Formula	System	Theory	Remark	Valence band offset (VBM of Si less that of amorphous SiO2) [eV]	Conduction band offset (CBM of amorphous SiO2 less that of Si) [eV]
stack of SiO2 on Si(001) (model 2)	interface number 2	hybrid DFT (HSE06)	one small model of the interface; this method missed its lab check	3.73	2.62